Formula	Space group	System	Method	Remark	Result
homogeneous gas-phase protolytic reaction between SiH2Cl2 and HI producing SiH2ClI and HCl	-	-	CCSD(T)//ωB97X-D3(BJ)	-	enthalpy change of the reaction at 298 K 15.7 kJ mol⁻¹
CCHNHC adsorbed on Ni(111)	-	-	r2SCAN+rVV10//rev-vdW-DF2	the same calculation in rev-vdW-DF2 missed its lab check	formation energy E_f with respect to gaseous CH4, NH3 and H2 4.79 eV
gas-phase dissociation InH2(SMe)⁻ → InH2⁻ + SMe	-	-	ωB97M-V//ωB97X-D3(BJ)	not checked against measurements	dissociation energy (T = 0 K) 2.47 eV
a-InGaZnO (In:Ga:Zn = 1:2:1)	-	Ga atom (bonded to 5 O at 1.83 to 1.99 Å), defect-free quenched configuration #1	r2SCAN with semicore states	such values missed their lab check; a learned potential made the glass	nuclear quadrupole coupling constant C_Q of ⁷¹Ga 10.1 MHz
pristine Mo(110)	-	one impact of a neutral 5 eV H atom, normally incident, aimed 0.87 Å from a top-layer Mo atom and 0.84 Å from one 2.1 Å deep, substrate temperature 0 K, depths relative to the highest substrate atom, negative above it	r2SCAN molecular dynamics	the total energy wasn't well conserved; one trajectory, not a mean; leaves out the loss to the electrons, which may be larger	E_k(projectile) at t = 0.3 fs 5.73 eV; E_k(projectile) at t = 2.1 fs 6.85 eV; E_k(projectile) at t = 3.8 fs 7.38 eV; E_k(projectile) at t = 5.6 fs 4.23 eV; E_k(projectile) at t = 5.9 fs 3.88 eV; E_k(projectile) at t = 7.7 fs 6.74 eV
a-Ga2O3	-	Ga atom (with a share of the trapped electrons; neighbours O at 1.87, 1.87 and 1.88 Å; nearest metal Ga at 2.38 Å; 4.71 Å from the defect) at interstitial H (charge -1; as a hydroxyl; nearest metals Ga at 2.4 Å, Ga at 2.4 Å, Ga at 2.8 Å, Ga at 3.0 Å and Ga at 3.3 Å)	LAK on r2SCAN geometries	such values missed their lab check; a learned potential made the glass; metals trap two of the electrons, and in HSE06 such forms are almost never as stable as charge +1; includes a lasting rearrangement of the glass	nuclear quadrupole coupling constant C_Q of ⁷¹Ga -24.5 MHz; electric field gradient asymmetry parameter 0.44
a-InGaZnO (In:Ga:Zn = 2:1:3)	-	Zn atom (bonded to 4 O; 2.11 Å from the defect) at an O vacancy (charge +2; the missing O was bonded to 2 In and 1 Zn; nearest metals Zn at 2.1 Å, In at 2.2 Å, In at 2.3 Å, In at 3.3 Å and Zn at 3.5 Å)	DFT (r2SCAN)	such values missed their lab check; a learned potential made the glass	C_Q(⁶⁷Zn) 42.5 MHz; electric field gradient asymmetry parameter 0.59
reaction Mo((CH3)3CN)2(N(CH3)2)2(g) + 2 SiH4(g) → MoSi2(s) + 2 CH3C(CH2)CH3(g) + 2 CH3NCH2(g) + 6 H2(g) + N2(g)	-	-	ωB97M-V with measured sublimation enthalpies and rev-vdW-DF2's formation energy of the solid	this method missed its lab check	reaction enthalpy at 298 K -0.05 eV
the reaction CH3C(O)CHO* → CH3C(O)CO* + H* on Cu(111)	-	-	harmonic transition-state theory on RPBE//rev-vdW-DF2	-	base-10 logarithm of the per-site reverse rate constant in s⁻¹ at 300 °C and unit coverages 8.2; log10 of the reactive sticking probability at 300 °C -13.6
the gas-phase dissociation Zr(MeCp)2Me⁻ → Zr(MeCp)2⁻ + CH3	-	-	ωB97M-V//ωB97X-D3(BJ)	not checked against measurements; a ground state's spin is unsure	dissociation energy (T = 0 K) 2.96 eV
detachment of the C(CH2)CHCHCHCH ring from Ru(cyclo[C(CH2)CHCHCHCH])* on Ru(0001), with both the ring and Ru remaining adsorbed	-	-	r2SCAN+rVV10//rev-vdW-DF2	the same calculation in rev-vdW-DF2 missed its lab check; DFT didn't follow the whole path	activation barrier relative to the adsorbed reactant 0.58 eV
alpha-quartz O2Si	-	interstitial Pt atom (Pt_i), charge +1, spin 1/2, about C2 symmetry, nucleus: O with 2 Si at 1.63 to 1.64 Å, 2.52 Å from the atom with the most spin, mean of 2 alike	r2SCAN on HSE06 geometries	in a test radical the isotropic part was over 25% off the all-electron value	¹⁷O isotropic hyperfine coupling constant -37.1 MHz; ¹⁷O dipolar hyperfine coupling T (A∥ = a_iso + 2T) -9.85 MHz
gas-phase reaction CHCF → CHC + F	-	-	ωB97M(2)//PBE0-D3(BJ)	not checked against measurements	reaction enthalpy Δ_rH at T = 298 K 548.6 kJ mol⁻¹
gas-phase dissociation GeMe2(iPr)⁺ → GeMe2⁺ + iPr	-	-	ωB97M-V//ωB97X-D3(BJ)	not checked against measurements	dissociation energy (T = 0 K) 3.41 eV
Hg7K2	P-3m1, no. 164	r2SCAN-optimized geometry	hybrid DFT (HSE06)	-	(ρ₀λ)_a, constant mean free path 22.4 ×10⁻¹⁶ Ω m²; product of bulk resistivity and electron mean free path for current along c, with constant mean free path 23.9 ×10⁻¹⁶ Ω m²; ratio λ/⟨σ⟩ of mean free path to direction-averaged conductivity (constant λ) 22.9 ×10⁻¹⁶ Ω m²
a-InGaZnO4	-	O atom (bonded to 1 In and 2 Ga; to 1 In, 1 Ga and 1 Zn without the defect; 2.53 Å from the defect) at an O vacancy holding one H (charge -1; as H on metal; the missing O was bonded to 1 In, 2 Ga and 1 Zn; nearest metals Zn at 1.8 Å, Ga at 2.2 Å, Ga at 2.4 Å, In at 2.5 Å and Ga at 2.9 Å)	DFT (r2SCAN)	such values missed their lab check; a learned potential made the glass; it may ionize in a larger cell; metals trap two of the electrons, and in HSE06 such forms are almost never as stable as charge +1; includes a lasting rearrangement of the glass	¹⁷O quadrupolar coupling constant C_Q 3.86 MHz; electric field gradient asymmetry parameter 0.12